Calculated properties

Compound; Case; Theory; Remark; Log10 of an upper bound on the rate constant in s⁻¹ (300 °C, in 100 Pa of N2)
gas-phase reaction Rh(Me-amd)(CO)2 → Rh(CO)2 + Me-amd; Me-amd: N,N'-dimethylacetamidinate; a collision-limit estimate on ωB97M-V//PBE0-D3(BJ) with Lindemann falloff; "not checked against measurements; unsure, as CCSD(T) disagrees"; -13.4
gas-phase reaction MoO2F → MoO2 + F; -; a collision-limit estimate on ωB97M(2)//PBE0-D3(BJ) with Lindemann falloff; not checked against measurements; -38.1
gas-phase reaction cyclo[CH2CH2CH2CHCH] → cyclo[CH2CHCH2CHCH] + H; -; a collision-limit estimate on ωB97M-V//PBE0-D3(BJ) with Lindemann falloff; not checked against measurements; -19.8
gas-phase reaction Ru(MeCp)2 → Ru(MeCp) + MeCp; -; a collision-limit estimate on PBE0-D3(BJ) with Lindemann falloff; not checked against measurements; -29.6